crystal & system & functional & remark & result \\
\hline
non-crystalline Si3N4 with 4.3 surface NH2 and 4.3 surface NH per square nanometer & reaction N-H* + Ru(EtCp)2 → N-Ru(EtCp)* + EtCpH (Ru(EtCp)2 = bis(ethylcyclopentadienyl)ruthenium) at a full inhibitor layer of 1,2,4-triazole (bound by triazole + NH2* → C2H2N3* + NH3; 3.4 per nm²), less one molecule per cell,, A = 1.16 nm², P = 10 Pa & transition-state theory on r²SCAN+rVV10 & not checked against measurements; its edge-sharing tetrahedra may be unusually reactive; one patch of a glass that a learned potential made; the slab has a lower form; with estimated vibrations & Arrhenius activation energy at 250 °C, relative to the adsorbed state 3.05 eV; log10 of the prefactor of the reaction from the adsorbed state in s⁻¹ at 250 °C 12.9; log10(k/s⁻¹) from the adsorbed state at 250 °C -16.4; log10(k_−1/s⁻¹) for the reverse step at 250 °C 5.3; Arrhenius-form activation energy for release of the gaseous product from the surface at 250 °C 0.77 eV; log10(A_des / s⁻¹) for the gaseous product at 250 °C 18.4 \\
clean ruthenium (0001) surface & reaction OctPO3H2 → C8H18O3P* + H* (by O-H scission; OctPO3H2 = octylphosphonic acid), A = 1.57 nm², P = 10 Pa & transition-state theory on optB88-vdW//r²SCAN+rVV10 & r2SCAN+rVV10 missed its lab check on sticking probabilities; crowded by its periodic images & Arrhenius activation energy at 250 °C, relative to the adsorbed state 0.22 eV; log10(k/s⁻¹) from the adsorbed state at 250 °C 10.8; log10(k_−1/s⁻¹) for the reverse step at 250 °C 2.5; log10 of the reactive sticking probability at 250 °C 0.0 \\
amorphous SiO2 with 4.1 OH per nm² & reaction O-H* + MoO2Cl2 → O-MoO2Cl* + HCl at a full inhibitor layer of CF3COOH (bound by CF3COOH + OH* → C2O2F3* + H2O; 3.4 per nm²), 1.45 nm² cell, gas at 10 Pa & transition-state theory on rev-vdW-DF2//r²SCAN+rVV10 & not checked against measurements; one patch of a glass that a learned potential made; the slab has a lower form; with estimated vibrations & Arrhenius activation energy at 400 °C, relative to the adsorbed state 1.37 eV; log10(k/s⁻¹) from the adsorbed state at 400 °C 1.3; log10(k_−1/s⁻¹) for the reverse step at 400 °C 8.8; log10 of the reactive sticking probability at 400 °C -13.6 \\
a-HfO2 with a surface OH coverage of 6.7 per nm² & reaction Ru(chd)(CO)3 → Ru(chd)(CO)2* + CO (Ru(chd)(CO)3 = tricarbonyl(1,3-cyclohexadiene)ruthenium), A = 1.19 nm², P = 10 Pa & transition-state theory on optB88-vdW//r²SCAN+rVV10 & r2SCAN+rVV10 missed its lab check on sticking probabilities; one patch of a glass that a learned potential made & Arrhenius activation energy at 250 °C, relative to the adsorbed state 1.37 eV; log10(k/s⁻¹) from the adsorbed state at 250 °C -0.4; log10(k_−1/s⁻¹) for the reverse step at 250 °C 10.7; log10 of the reactive sticking probability at 250 °C -8.4 \\
clean tungsten (110) surface & reaction TaCl5 → TaCl4* + Cl* at a full inhibitor layer of aniline (bound by aniline → C6H6N* + ½ H2; 2.0 per nm²), A = 1.48 nm², P = 10 Pa & transition-state theory on r²SCAN+rVV10 & not checked against measurements; the inhibitors move aside, over an unknown barrier; with estimated vibrations & Arrhenius activation energy at 400 °C, relative to the adsorbed state 0.24 eV; log10 of the prefactor of the reaction from the adsorbed state in s⁻¹ at 400 °C 13.2; log10(k/s⁻¹) from the adsorbed state at 400 °C 11.4; log10(k_−1/s⁻¹) for the reverse step at 400 °C 1.6; log10 of the reactive sticking probability at 400 °C 0.0 \\
clean (100) surface of TiN & reaction [C6H6N]* + Ru(dmbd)(CO)3 → [C6H6N]Ru(dmbd)(CO)2* + CO (Ru(dmbd)(CO)3 = tricarbonyl(2,3-dimethylbutadiene)ruthenium) at a full inhibitor layer of aniline (bound by aniline → C6H6N* + ½ H2; 4.5 per nm²), less one molecule per cell,, A = 1.78 nm², P = 10 Pa & transition-state theory on rev-vdW-DF2//r²SCAN+rVV10 & not checked against measurements; an unconfirmed saddle; with estimated vibrations & Arrhenius activation energy at 250 °C, relative to the adsorbed state 2.36 eV; log10(k/s⁻¹) from the adsorbed state at 250 °C -9.7; log10(k_−1/s⁻¹) for the reverse step at 250 °C 3.0; log10 of the reactive sticking probability at 250 °C -26.9 \\
a-Al2O3 with a surface OH coverage of 7.2 per nm² & reaction O-H* + Mo(MeCp)(CO)2(NO) → O-Mo(CO)2(NO)* + MeCpH (Mo(MeCp)(CO)2(NO) = dicarbonyl(methylcyclopentadienyl)(nitrosyl)molybdenum) at a full inhibitor layer of acetylacetone (enol) (bound by Hacac + OH* → C5H7O2* + H2O; 3.6 per nm²), less one molecule per cell,, A = 1.11 nm², P = 10 Pa & transition-state theory on optB88-vdW//r²SCAN+rVV10 & not checked against measurements; one patch of a glass that a learned potential made; the slab has a lower form; with estimated vibrations & Arrhenius activation energy at 250 °C, relative to the adsorbed state 1.71 eV; log10(k/s⁻¹) from the adsorbed state at 250 °C -4.7; log10(k_−1/s⁻¹) for the reverse step at 250 °C 7.4; log10 of the reactive sticking probability at 250 °C -15.4 \\
clean copper (111) surface & reaction [C6H6N]* + CoCp2 → C5H5* + [C6H6N]Co(C5H5) (CoCp2 = bis(cyclopentadienyl)cobalt) at a full inhibitor layer of aniline (bound by aniline → C6H6N* + ½ H2; 5.4 per nm²), A = 1.48 nm², P = 10 Pa & transition-state theory on optB88-vdW//r²SCAN+rVV10 & not checked against measurements; a surface atom is drawn up, over an unknown barrier; an inhibitor lifts off the surface, over an unknown barrier; from a constrained structure, not a true saddle; with estimated vibrations & Arrhenius activation energy at 250 °C, relative to the adsorbed state 2.98 eV; log10(k/s⁻¹) from the adsorbed state at 250 °C -17.5; log10 of the reactive sticking probability at 250 °C -27.6 \\